Simulation summary

WMo2Pt (P4/mmm) / PBEsol / θD from elastic constants: 388.6 K
CdYAsSe (R3m) / vdW-DF-cx / θD from elastic constants: 128.6 K
In2Te5 (I4/m) / PBEsol / θD from elastic constants: 160.1 K
YInCu (I4mm) / PBEsol / θD from elastic constants: 272.9 K
Al3GaP2As2 (Pmm2) / PET-OMAD-S (machine-learned potential) / θD from elastic constants: 399.3 K
HfAlC2 (P4/mmm) / r2SCAN / θD from elastic constants: 550.8 K
CaYPt2 (P4/mmm, #123) / HSE06 / θD from elastic constants: 226.6 K
SrIrGe2 (R-3m, #166) / PBEsol / θD from elastic constants: 240.7 K
Cu3PdNi4 (R-3m, #166) / EAM (force field) / θD from elastic constants: 377.1 K
LiZn2InSe4 (I-42m, #121) / PBEsol / θD from elastic constants: 231.7 K
WNiCu2 (P4mm, #99) / PBEsol / θD from elastic constants: 384.6 K
Cs3AuI2 (I4/mmm, #139) / PBEsol / θD from elastic constants: 88.58 K
ordered Si0.5Ge0.5O2 (C222_1, #20) / PBEsol / θD from elastic constants: 406.7 K
Mg4ZnSe2Te3 (R3m) / PBEsol / θD from elastic constants: 199.1 K
ordered Hg0.25Mg0.75S (P-4m2, #115) / PBEsol / θD from elastic constants: 258.1 K
LaAuO3 (Ama2) / revPBE0 / θD from elastic constants: 330.2 K